Calculated properties

Q: What does r2SCAN+rVV10 give for a 3-atom Mn cluster on TiN(111) terminated by a complete F layer at the positions of the next N layer (remark: an idealized termination; this method missed its lab check; reactions weren't searched for, so a lower one may exist)?
A: The energy of a form that breaks surface bonds, relative to the lowest intact form is -0.98 eV.